Calculated properties

With r²SCAN+rVV10 with HSE06 band edges, we obtain for Fm3̄m Ni(111)/Pmc2₁ AlInN₂(010) [wurtzite (10-10)] (remark: this method failed a lab check: a barrier's change between two metals on one substrate) an electron barrier of 0.788 eV and a hole barrier of 1.73 eV.
Calculations on Im-3m Ta(100) on P4/nmm ThOTe(001) with r²SCAN+rVV10 with HSE06 band edges (remark: this method failed a lab check: a barrier's change between two metals on one substrate) yield an electron barrier of -0.244 eV and a hole barrier of 0.785 eV.
Calculations on Fdd2 Y₃Ge₅(011)/Fd3̄m C(100) with r²SCAN+rVV10 with HSE06 band edges (remark: this method failed a lab check: a barrier's change between two metals on one substrate) yield an electron barrier of 4.47 eV and a hole barrier of 0.831 eV.
With r²SCAN+rVV10 with HSE06 band edges, we obtain for I4₁md NbAs(103)/Immm LiC(101) (remark: this method failed a lab check: a barrier's change between two metals on one substrate) an electron barrier of 1.81 eV and a hole barrier of 2.83 eV.
With r²SCAN with HSE06 band edges, we obtain for the interface between Sr₅Si₃ and SiGe(001) an electron barrier of 0.132 eV and a hole barrier of 0.903 eV.
With r²SCAN+rVV10 with HSE06 band edges, we obtain for R3m NiS(022̄1)/F4̄3m LiAlSi(110) (remark: this method failed a lab check: a barrier's change between two metals on one substrate) an electron barrier of 0.251 eV and a hole barrier of 0.213 eV.
With r²SCAN+rVV10 with HSE06 band edges, we obtain for P6₃/mmc Ti₃AlC₂(0001)/P4̄m2 InGaP₂(100) [zincblende (110)], lattice match 2 (remark: this method failed a lab check: a barrier's change between two metals on one substrate) an electron barrier of 0.721 eV and a hole barrier of 1.06 eV.
With r²SCAN+rVV10 with HSE06 band edges, we obtain for P4₂/mnm RuO₂(110)/Pm3̄m Ca₃SnO(110) (remark: this method failed a lab check: a barrier's change between two metals on one substrate) an electron barrier of 0.611 eV and a hole barrier of -0.371 eV.
When Ta on Ge is measured, the Schottky barrier for electrons is 0.552 eV (n-type, sputtered, no nitrogen). Calculations on Ta on Ge(110) with r²SCAN with HSE06 band edges yield an electron barrier of 0.694 eV and a hole barrier of -0.0417 eV.
Calculations on P63/mmc Zn(0001) on Immm Sr2PdO3(001) with r²SCAN+rVV10 with HSE06 band edges (remark: this method failed a lab check: a barrier's change between two metals on one substrate) yield an electron barrier of 0.507 eV and a hole barrier of 1.52 eV.
With r²SCAN+rVV10 with HSE06 band edges, we obtain for Pm3̄m SmRh(100)/Fm3̄m KI(100) (remark: this method failed a lab check: a barrier's change between two metals on one substrate; 4f levels left out) an electron barrier of 1.19 eV and a hole barrier of 3.52 eV.
Calculations on Fm3̄m Ag(100)/I4̄2m Cu₂CdGeTe₄(001) with r²SCAN+rVV10 with HSE06 band edges (remark: this method failed a lab check: a barrier's change between two metals on one substrate) yield an electron barrier of 0.131 eV and a hole barrier of 0.394 eV.
With r²SCAN+rVV10 with HSE06 band edges, we obtain for Fm3̄m VN(100)/R3̄m Ba₃P₂O₈(0001) (remark: this method failed a lab check: a barrier's change between two metals on one substrate) an electron barrier of 4.64 eV and a hole barrier of 2.42 eV.
Calculations on amorphous Zn₀.₈Si₀.₂O₁.₂ on top of 4H-SiC with r²SCAN with hybrid band edges (remark: a learned potential made the glass; this method failed a lab check: barrier for electrons) yield an electron barrier of -0.942 eV.
Calculations on Pm3̄m ScPt(110)/Pm3̄m RbHgF₃(100), lattice match 2 with r²SCAN+rVV10 with HSE06 band edges (remark: this method failed a lab check: a barrier's change between two metals on one substrate) yield an electron barrier of 0.177 eV and a hole barrier of 2.05 eV.
With r²SCAN with HSE06 band edges, we obtain for the interface between Ru and CdSe(101̄0) (remark: this method failed a lab check: a barrier's change between two contacts on one III–V crystal; this method failed a lab check: a barrier's change between two nitrides or other such compounds on Si or Ge) an electron barrier of -0.274 eV and a hole barrier of 1.69 eV.